gaseous CoH(OH)(CO)2(NO)
functional: ωB97M-V//ωB97X-D3(BJ)
remark: spin-contaminated
singlet–triplet gap (E_T − E_S): 26.4 kJ mol⁻¹

a 4-layer stack of InSe in AbbA BccB CaaC AccA stacking, sites lettered from the bottom, anions in capitals
functional: rev-vdW-DF2
remark: not checked against measurements
interlayer distance between the facing atomic planes of layers 1 and 2 from the bottom: 3.009 Å
interlayer distance between the facing atomic planes of layers 2 and 3 from the bottom: 3.004 Å
interlayer distance between the facing atomic planes of layers 3 and 4 from the bottom: 3.080 Å

GaN (P63mc), ordered alloy with Al on 1 of 4 Ga sites, wurtzite structure, neutral Ga3AlN4 cell of symmetry P3m1, Al fills whole (0001) planes, in tension along [0001], other stresses relaxed
functional: HSE06 on r2SCAN geometries
remark: not checked against measurements; earlier instabilities weren't tested
tensile σ_ideal (estimated at r2SCAN ε_peak): 36.7 GPa

peroxide center from intrinsic hole trapping (q = +2) in amorphous indium-gallium-zinc oxide with a metal atom ratio of 2:3:1, on atoms within a few Å of an O site at the top of the valence band, originally bonded to Ga at 1.86 Å, Zn at 1.88 Å, In at 2.06 Å, Fermi level at the conduction band minimum, against the perfect film
functional: r2SCAN meta-GGA
remark: a learned potential made the glass; not checked against measurements, and a related check on crystals missed; one site in one model; includes a lasting rearrangement of the glass; the holes would rather be in the valence band
E^f (q = +2): 3.50 eV